Computed values

B2Al5P2As5 [R3m] was studied in GFN1-xTB (tight binding), where its Voigt–Reuss–Hill shear modulus equals 23.69 GPa, its Young's modulus (Voigt–Reuss–Hill average) equals 65.04 GPa, its elastic constant C11 equals 129.8 GPa, its elastic constant C12 equals 66.05 GPa, its elastic constant C13 equals 51.48 GPa and its elastic constant C33 equals 172.5 GPa.

Within GFN1-xTB (tight binding), Sn5Ge2Si3 [R3m] is found to have a Voigt–Reuss–Hill shear modulus of 20.16 GPa, a Young's modulus (Voigt–Reuss–Hill average) of 54.39 GPa, an elastic constant C11 of 85.20 GPa, an elastic constant C12 of 44.21 GPa, an elastic constant C13 of 44.89 GPa and an elastic constant C33 of 103.2 GPa.

Within DFT-PBEsol, GaP [R-3m] is found to have a Voigt–Reuss–Hill shear modulus of 52.65 GPa, a Young's modulus (Voigt–Reuss–Hill average) of 129.0 GPa, an elastic constant C11 of 152.7 GPa, an elastic constant C12 of 44.43 GPa and an elastic constant C13 of 30.17 GPa. When GaP (F-43m) is measured, the shear modulus is 56.5 GPa and the Young's modulus is 140 GPa.

Within GFN1-xTB (tight binding), Ga4As3Sb [Amm2] is found to have a Voigt–Reuss–Hill shear modulus of 26.44 GPa, a Young's modulus (Voigt–Reuss–Hill average) of 68.50 GPa, a Poisson's ratio (Hill) of 0.296, a Vickers hardness HV from an empirical formula of 3.992 GPa, a polycrystalline longitudinal sound velocity of 4.216 km s⁻¹ and a shear sound speed (polycrystalline) of 2.272 km s⁻¹.